DFT results

Crystal  Space group  Theory  Remark  Theoretical band gap [eV]
Ba1 Mn1 P1  P4/nmm  HSE06  -  0.00
AuGa2Cl8  C2/m  HSE06  -  1.81
Ag2 Rb2 Se4 Ti1  C222  HSE06  -  2.11
Cl4 Se1 Sm2  C2/c  HSE06  4f levels left out  4.11
Cu5 Ga1 Zn4  P4/mmm  r2SCAN  -  0.00
Fr2LiGa3F12  R-3m  HSE06  -  7.89
Hf3NbC2As2  P3m1  r2SCAN  -  0.00
Na2Fe2Cl7  P21  HSE06  -  1.79
CuAuSe3  Pnma  HSE06  -  0.00
Co1 Ir1 O6 Pd1  P-31c  HSE06  -  0.84
RbLi6(BO3)2F  Pnma  HSE06  -  6.22
Al4 O12 Sb2 Sr1  I4/m  r2SCAN  -  4.23
C5H3BrO2  P2_1/c  HSE06  -  3.42
Ac1 Cl1 Te1  P4/nmm  HSE06  -  1.61
Na2 Pa1 Se3  C2/m  HSE06  -  2.31
C7H12AlBCl6N2  P2_1  HSE06  -  3.89
C14H15N3S  P-1  r2SCAN+rVV10  -  2.82
H7 Na5 O18 S4  P-1  HSE06  -  7.39
Hf1 Pb1 Rb2 Te4  P2/m  HSE06  -  0.90
Ag1 Cu1 F8 Ni2  Cmmm  r2SCAN+U  -  0.12
Ru2IrGa3  P4/mmm  r2SCAN  -  0.00
Bi2 Cl2 Se1 Te1  P3m1  HSE06  -  1.60
ZrTiN2  R-3m  HSE06  -  0.00
Ag2 O4 Sb1  P4_122  HSE06  -  1.33